First-principles data

tetragonal IrRhLa₂As₂O₂ [P4̄m2] by HSE06 => theoretical band gap including spin-orbit coupling 0.00 eV
cubic NbTaTi₂ [F4̄3m] by r²SCAN => theoretical band gap including spin-orbit coupling 0.00 eV
hexagonal Th₂BaP₃ [P6₃/mmc] by HSE06 => theoretical band gap including spin-orbit coupling 0.00 eV
BaCaMg2Au4 [R-3m] by r²SCAN => theoretical band gap including spin-orbit coupling 0.00 eV